First-principles data

MgO with the sodium chloride structure, (001) film at 0% biaxial strain, space group Fm-3m, pseudocubic axes a ≤ b | PBEsol (remark: the same calculation in PBEsol on the r2SCAN+rVV10 structure missed its lab check) | clamped-ion permittivity ε_∞,a 3.17 | ε_∞ along b 3.17 | ε_∞ (E ∥ c) 3.17
Si (space group Fd-3m), Bi substituting for Si at the 30° Shockley partial, Burgers vector 1/6⟨112⟩, line along ⟨110⟩, glide plane (111), core structure: glide set, with its core atoms paired along the line, one defect per 15.4 Å of line | r²SCAN | distance between bismuth and its closest atom in the bulk, charge +1 2.62 angstrom | Löwdin charge of Bi in the bulk, charge state +1 0.31 e
4H-SiC (space group P63mc), F on C's site next to interstitial O, in its lowest form at each charge | DD-r2SCAN (remark: not checked against measurements) | Ω_rel at q = 0 10.6 Å^3 | formation energy sensitivity to equibiaxial tensile strain in the (001) plane for the defect with charge 0, ∂E_form/∂ε -311 meV/% | strain derivative of the defect formation energy for uniaxial stress along [100] (tensile strain positive), charge state 0, minimum over defect orientations -146 meV/% | strain derivative of the defect formation energy for uniaxial stress along [100] (tensile strain positive), charge state 0, maximum over defect orientations -81 meV/%
wurtzite AlN co-doped with Mg (8.33% of cation sites) and Zr (8.33% of cation sites), (0001) layer biaxially strained by -3%, one Al40Mg4Zr4N48 quasirandom cell, no configurational averaging | PBEsol (remark: not checked against measurements) | ε_⊥(0) relative to c at fixed strain 8.88 | low-frequency dielectric constant for E ∥ c, clamped cell 11.03